{"formula": "low-density a-InGaZnO4 model with ρ = 5.24 g·cm⁻³", "case": "O atom (bonded to 1 In and 2 Ga; 3.12 Å from the defect) at an O vacancy (charge +2; the missing O was bonded to 2 In and 1 Ga; nearest metals In at 2.4 Å, Ga at 2.5 Å, In at 2.6 Å, Ga at 3.2 Å and In at 3.4 Å)", "xc": "HSE06 on r²SCAN geometries", "remark": "such values missed their lab check; a learned potential made the glass", "C_Q (e²qQ/h) of ¹⁷O [MHz]": 5.64}